Computed values

The reaction GeH4(g) → GeH3* + H* (dissociative adsorption; GeH3 goes to the Ge atom and H to the Si atom) at neighbouring atoms of two dimers in one row (bare Si and bare Ge) on clean Si(001)-2×1 (2.36 nm² cell) was studied in r2SCAN+rVV10, where its d(Ge–Ge) at the TS (bond formed) equals 3.01 Å, its transition-state interatomic distance of the H–Si bond made in the reaction equals 1.68 Å, its transition-state interatomic distance of the Ge–H bond broken in the reaction equals 1.81 Å and its ν_i(TS), lower bound equals 222 cm^-1. Within DFT (r2SCAN), Cl substituting for Co at the coincidence interface of Si-terminated CoSi2(111) with N-terminated wurtzite AlN(000-1) (solute on the most open Co site, one per 1.10 nm², 9:13 cell match, 13.9° rotation, AlN strain 0.7% and 0.7%) (remark: not checked against measurements; an idealized interface, with no sites tried inside the AlN; the solute relaxes over 1 Å off that site) is found to have a solute segregation energy, referenced to a substitutional site in bulk CoSi2 (negative values favour segregation) of -1.09 eV. hydroxylated rutile SnO2(110), with 4.7 terminal OH and 4.7 bridging OH per nm², after adsorbing 6.2 HF per nm² (cell area 1.29 nm²) was studied in r2SCAN+rVV10 (remark: sensitive to the slab's thickness), where its vacuum-level shift ΔE_vac from the unmodified surface, with the slab-interior potential as reference equals 0.37 eV. oxygen vacancy near the a-Al2O3/a-InGaZnO4 interface (5.1 Å from interface 1 in a-Al2O3, coordinated by 4 Al) was studied in HISS (remark: one site in one model; one charge is only metastable; a nearby site is lower; a lower state of another sort isn't counted; a lower structure may be missing; the same calculation in HSE06 missed its lab check), where its E_t − E_v (+2/+1), a-InGaZnO4 equals 4.19 eV and its E_t − E_v (+2/0), a-InGaZnO4 equals 4.12 eV. Within ωB97M-V//ωB97X-D3(BJ), Pb⁺ production in the gas phase through e⁻ + PbS → Pb⁺ + S + 2e⁻ (remark: not checked against measurements) is found to have a thermochemical onset at 0 K of 10.65 eV. an isolated pair of neutral Y and Te atoms (lowest electronic state found, relative to the separate atoms) was studied in scalar-relativistic LDA (remark: not checked against measurements), where its interatomic potential at 0.8 Å equals 601.0 eV, its interatomic potential at 0.9 Å equals 377.1 eV, its interatomic potential at 1 Å equals 247.2 eV, its interatomic potential at 1.1 Å equals 166.8 eV, its interatomic potential at 1.2 Å equals 113.5 eV and its interatomic potential at 1.3 Å equals 77.23 eV. A surface Ru atom (bonded to H and 9 Ru; level with the adsorbate-free surface's top heavy atom; one of 2 alike) beside reacted SiHCl3 (split into Cl2Si (on Ru), H (on Ru) and Cl (on Ru)) on pristine ruthenium (0001) substrate (at a coverage of 0.99/nm²) was studied in RPBE ΔSCF on r2SCAN+rVV10 geometries (remark: its lab check passed, but had no case like this; other products may be lower), where its Fermi-referenced Ru 3d5/2 XPS binding energy calibrated to a single measured peak equals 279.61 eV and its Ru 3d5/2 CLS relative to the substrate component equals -0.39 eV. polar Pca2₁ Hf0.5Zr0.5O2 with cation-site fractions of 6.25% Al and 3.12% W (zero pressure, one Zr15Hf14Al2WO64 SQS) was studied in r2SCAN+rVV10, where its average QTAIM atomic charge of Al equals 2.60 e, its average QTAIM atomic charge of Hf equals 2.73 e, its average QTAIM atomic charge of Zr equals 2.69 e, its average QTAIM atomic charge of W equals 3.14 e and its average QTAIM atomic charge of O equals -1.36 e.